Calculated properties

compound, symmetry, system, functional, remark, result
zinc-blende ZnS, "F-43m, #216", "point defect Co_Zn, lowest-energy configuration for each charge state", r2SCAN meta-GGA, not checked against measurements, relaxation volume (charge 0) -2.1 Å³; slope of the formation energy with tensile biaxial strain in the (001) plane (charge 0) 8 meV/%; slope of the formation energy with tensile strain under uniaxial stress along [110] (charge 0) 4 meV/%
c-boron nitride, -, "point defect Mg_B, lowest-energy configuration for each charge state", DD-r2SCAN, not checked against measurements, "relaxation volume (charge 0) 9.9 Å³; slope of the formation energy with tensile biaxial strain in the (001) plane (charge 0) -398 meV/%; slope of the formation energy with tensile strain under uniaxial stress along [110] (charge 0, minimum over orientations) -218 meV/%; slope of the formation energy with tensile strain under uniaxial stress along [110] (charge 0, maximum over orientations) -184 meV/%"
rutile SnO2, P42/mnm, "Nb on Sn's site next to Zn on Sn's site, in its lowest form at each charge", HSE06 hybrid DFT, not checked against measurements, "relaxation volume (charge -1, Fermi level at the valence band top) -0.1 Å³; relaxation volume (charge -1, Fermi level at the conduction band bottom) -8.9 Å³; slope of the formation energy with tensile biaxial strain in the (001) plane (charge -1, Fermi level at the valence band top) -25 meV/%; slope of the formation energy with tensile strain under uniaxial stress along [100] (charge -1, Fermi level at the valence band top) -5 meV/%"
4H-carborundum, -, "nearest-neighbor Mg_Si–B_Si pair, lowest-energy configuration for each charge state", DD-r2SCAN, the spin is unsure; not checked against measurements, "relaxation volume (charge -1, Fermi level at the valence band top) 1.1 Å³; relaxation volume (charge -1, Fermi level at the conduction band bottom) 0.6 Å³; slope of the formation energy with tensile biaxial strain in the (001) plane (charge -1, Fermi level at the valence band top) 32 meV/%; slope of the formation energy with tensile strain under uniaxial stress along [100] (charge -1, Fermi level at the valence band top, minimum over orientations) 1 meV/%; slope of the formation energy with tensile strain under uniaxial stress along [100] (charge -1, Fermi level at the valence band top, maximum over orientations) 32 meV/%"
c-elemental silicon, -, "nearest-neighbor S_Si–As_Si pair, lowest-energy configuration for each charge state", r2SCAN meta-GGA, -, "relaxation volume (charge 0) 2.3 Å³; slope of the formation energy with tensile biaxial strain in the (001) plane (charge 0) -18 meV/%; slope of the formation energy with tensile strain under uniaxial stress along [110] (charge 0, minimum over orientations) -50 meV/%; slope of the formation energy with tensile strain under uniaxial stress along [110] (charge 0, maximum over orientations) 33 meV/%"
β-Ga2O3, C2/m, "C on O's site next to Hf on Ga's site, in its lowest form at each charge", HSE06 hybrid DFT, not checked against measurements, "relaxation volume (charge -1, Fermi level at the valence band top) 17.5 Å³; relaxation volume (charge -1, Fermi level at the conduction band bottom) 10.1 Å³; slope of the formation energy with tensile biaxial strain in the (001) plane (charge -1, Fermi level at the valence band top) -294 meV/%; slope of the formation energy with tensile strain under uniaxial stress along [100] (charge -1, Fermi level at the valence band top) -73 meV/%"
monoclinic HfO2, P21/c, "Al on Hf's site next to S on O's site, in its lowest form at each charge", r2SCAN meta-GGA, not checked against measurements, "relaxation volume (charge +3, Fermi level at the valence band top) 0.9 Å³; relaxation volume (charge +3, Fermi level at the conduction band bottom) 3.5 Å³; slope of the formation energy with tensile biaxial strain in the (001) plane (charge +3, Fermi level at the valence band top) -106 meV/%; slope of the formation energy with tensile strain under uniaxial stress along [100] (charge +3, Fermi level at the valence band top) 62 meV/%"
theta-aluminum(III) oxide, -, "point defect Ni_i, most stable configuration on the diffusion path", HSE06 hybrid DFT, not checked against measurements, relaxation volume (charge 0) 11.8 Å³
cubic gallium monophosphide, -, "point defect Hf_Ga, lowest-energy configuration for each charge state", DD-r2SCAN, not checked against measurements, "relaxation volume (charge -1, Fermi level at the valence band top) 11.0 Å³; relaxation volume (charge -1, Fermi level at the conduction band bottom) 13.8 Å³; slope of the formation energy with tensile biaxial strain in the (001) plane (charge -1, Fermi level at the valence band top) -71 meV/%; slope of the formation energy with tensile strain under uniaxial stress along [110] (charge -1, Fermi level at the valence band top) -35 meV/%"
low quartz (silicon(IV) oxide), -, "nearest-neighbor Na_i–Mg_Si pair, lowest-energy configuration for each charge state", HSEsol, depends on the cell's size; not checked against measurements, relaxation volume (charge 0) 36.9 Å³
rhombohedral lanthanum aluminium oxide, -, "nearest-neighbor V_Al–N_O pair, lowest-energy configuration for each charge state", HSE06 hybrid DFT, "rough, as the host's stress is far from linear; not checked against measurements", "relaxation volume (charge +1, Fermi level at the valence band top) 6.1 Å³; relaxation volume (charge +1, Fermi level at the conduction band bottom) 4.6 Å³"
wurtzite aluminium nitride, -, "nearest-neighbor S_N–S_N pair, lowest-energy configuration for each charge state", r2SCAN meta-GGA, not checked against measurements, "relaxation volume (charge -1, Fermi level at the valence band top) 32.1 Å³; relaxation volume (charge -1, Fermi level at the conduction band bottom) 25.3 Å³; slope of the formation energy with tensile biaxial strain in the (001) plane (charge -1, Fermi level at the valence band top) -636 meV/%; slope of the formation energy with tensile strain under uniaxial stress along [100] (charge -1, Fermi level at the valence band top, minimum over orientations) -242 meV/%; slope of the formation energy with tensile strain under uniaxial stress along [100] (charge -1, Fermi level at the valence band top, maximum over orientations) -196 meV/%"